## In3Pt4La2Ge [P-4m2, #115]
r2SCAN results
average QTAIM atomic volume of La: 22.9 Å3
average QTAIM atomic volume of Pt: 25.7 Å3
average QTAIM atomic volume of In: 18.2 Å3
average QTAIM atomic volume of Ge: 18.3 Å3

## GaMnCoO4 [P4122, #91]
HSE06 results
calculated band-gap energy: 1.91 eV

## C18H30CdN4O6S2 [P-1, #2]
r2SCAN+rVV10 results
me* (3° from a*): 20 m_0

## CuCs2I2Cl4 [I4/mmm, #139]
HSE06 results
magnitude of the largest Cu magnetic moment within atomic spheres: 0.59 μB